Computed values

| compound | symmetry | case | theory | remark | result |
|---|---|---|---|---|---|
| AlBP2 | Cmm2 | - | PET-OMAD-S (machine-learned potential) | doubtful: it includes the strain energy of another functional's geometry | energy of formation 0.20 eV per atom |
| VAlC2 | P3m1 | biaxially strained by +1% in the (0001) plane | PBEsol | - | density of states within about 0.2 eV of the Fermi level 0.280 states/eV per atom; energy relative to the unstrained cell 3.013 meV/atom; mean in-plane stress, positive in tension 4.532 GPa |
| TaHfC2 | P4/mmm | - | PBEsol | - | resistivity times mean free path, ρλ (in the basal plane) 10.17 10⁻¹⁶ Ω m²; resistivity times mean free path, ρλ (along c) 8.951 10⁻¹⁶ Ω m² |
| Zn4CdMg3O8 | Pm | biaxially strained by -1.5% in the (001) plane | PBE | - | volume 12.6 Å³ per atom |
| Ni4CoY | Cmmm | - | r2SCAN | doubtful: it includes the strain energy of another functional's geometry | energy of formation -0.26 eV per atom |
| Ga2TeSe | R3m | under 2 GPa | PBE+D3(BJ) | without LO-TO splitting | top optical phonon 304 cm⁻¹ |
| Co3NiSi8 | R-3m | +1% biaxial strain in the (0001) plane | PBE | - | volume 13.1 Å³ per atom |
| YCI | - | sheet | PBE | - | lattice constant a 3.911 Å; lattice constant b 7.331 Å; mean distance to the nearest neighbour 2.260 Å; height between the outermost atoms 6.948 Å; shortest distance from C to its first shell of neighbours 1.328 Å; longest distance from C to its first shell of neighbours 1.328 Å |
| Cd3HgO4 | Pm-3m | - | r2SCAN | doubtful: it includes the strain energy of another functional's geometry | energy of formation -0.99 eV per atom |
| Al3As2Sb | Imm2 | under uniaxial strain of +1.6% in the [100] direction | LDA | - | energy relative to the unstrained cell 1.919 meV/atom; uniaxial stress, positive in tension 1.576 GPa |
| YSc2N3 | C2/m | +1% biaxial strain in the (001) plane | PBE | - | energy relative to the unstrained cell 3.235 meV/atom; mean in-plane stress, positive in tension 4.038 GPa |
| WHfN2 | P-3m1 | +1% biaxial strain parallel to (10-10), zero out-of-plane strain | SevenNet-l3i5 (machine-learned potential) | - | energy relative to the unstrained cell 5.616 meV/atom; mean in-plane stress, positive in tension 7.884 GPa |
| NbGaSe4 | P2/m | biaxially strained by +0.8% in the (100) plane | PBE+D3(BJ) | - | density of states within about 0.2 eV of the Fermi level 0.357 states/eV per atom; energy relative to the unstrained cell 0.836 meV/atom; mean in-plane stress, positive in tension 0.739 GPa |
| SnSiTe2F2 | Pmn21 | - | LDA | doubtful; without LO-TO splitting | top optical phonon 802 cm⁻¹ |
| PtCoW6 | P4/mmm | - | PBE | - | calculated band gap 0.00 eV |
| AgBiNCl | R3m | at 1 GPa | rev-vdW-DF2 | - | change in volume -1.416 % |